Calculated properties

the aqueous conversion of [Co(C2HO4)(H2O)5]²⁺ (octahedral, singlet, ligand bound by 1 carboxyl O, protonated at carboxyl O) to [Co(C2HO4)(H2O)4]²⁺ (octahedral, quintet, ligand bound by 2 carboxyl O, protonated at carboxyl O), balanced by liquid water; ligand, in any protonation state: oxalate | r2SCAN-D4/SMD//B3LYP-D4 with no outer waters (remark: not checked against measurements) | standard Gibbs energy change at 25 °C: 39.7 kJ/mol
aqueous conversion of [Co(C7H3NO4)(H2O)3] (distorted octahedral, quartet, ligand bound by 2 carboxyl O and 1 ring N) to [Co(C7H3NO4)(H2O)4] (octahedral, quartet, ligand bound by 1 carboxyl O and 1 ring N), balanced by liquid water; ligand, in any protonation state: dipicolinate | r2SCAN-D4/SMD//B3LYP-D4 with no outer waters (remark: not checked against measurements) | standard Gibbs energy change at 25 °C: 17.9 kJ/mol
aqueous conversion of [Ni(HO2)(H2O)5]²⁺ (octahedral, quartet, ligand bound by 1 O, protonated at O) to [Ni(HO2)(H2O)5]²⁺ (octahedral, doublet, ligand bound by 1 O, protonated at O), ligand, in any protonation state: peroxide | r2SCAN-D4/SMD//B3LYP-D4 with no outer waters (remark: not checked against measurements; a ligand is largely a radical, so the oxidation state is only formal) | standard Gibbs energy change at 25 °C: 11.8 kJ/mol
aqueous conversion of [Y(SO4)(OH)(H2O)6] (dodecahedral, singlet, ligand bound by 1 sulfuryl O) to [Y(SO4)(OH)(H2O)4] (pentagonal bipyramidal, singlet, ligand bound by 2 sulfuryl O), balanced by liquid water; ligand, in any protonation state: sulfate | r2SCAN-D4/SMD//B3LYP-D4 with no outer waters (remark: not checked against measurements) | standard Gibbs energy change at 25 °C: 3.8 kJ/mol
the aqueous conversion of [Hg(C2H3N3)2(H2O)3]²⁺ (distorted square pyramidal, singlet, ligand bound by 2 ring N, protonated at ring N ×2) to [Hg(C2H3N3)2(H2O)2]²⁺ (seesaw, singlet, ligand bound by 2 ring N, protonated at ring N ×2), balanced by liquid water; ligand, in any protonation state: 1,2,4-triazole | LC-ωPBE-D3(BJ)/SMD//B3LYP-D4 with no outer waters (remark: not checked against measurements; a structure keeps a stray imaginary mode) | standard Gibbs energy change at 25 °C: -17.1 kJ/mol
aqueous conversion of [As(C3H3O4)2(OH)4]⁻ (octahedral, singlet, ligand bound by 2 carboxyl O, protonated at carboxyl O ×2) to [As(C3H2O4)2(OH)2]⁻ (octahedral, singlet, ligand bound by 4 carboxyl O), balanced by liquid water; ligand, in any protonation state: malonate | PBE0-D3(BJ)/SMD//B3LYP-D4 with no outer waters (remark: not checked against measurements) | standard Gibbs energy change at 25 °C: -25.4 kJ/mol
aqueous conversion of [Fe(NO3)2(H2O)3] (pentagonal bipyramidal, quintet, ligand bound by 4 O) to [Fe(NO3)2(H2O)4] (octahedral, quintet, ligand bound by 2 O), balanced by liquid water; ligand, in any protonation state: nitrate | r2SCAN-D4/SMD//B3LYP-D4 with no outer waters (remark: not checked against measurements) | standard Gibbs energy change at 25 °C: 15.7 kJ/mol
aqueous conversion of [AgBr(H2O)3] (tetrahedral, singlet) to [AgBr(H2O)2] (T-shaped, singlet), balanced with H2O(l) | ωB97M-V/SMD//B3LYP-D4 with 12 explicit outer waters and a learned potential's vibrations (remark: not checked against measurements; unsure by about 10 kJ/mol) | standard Gibbs energy change at 25 °C: 5.0 kJ/mol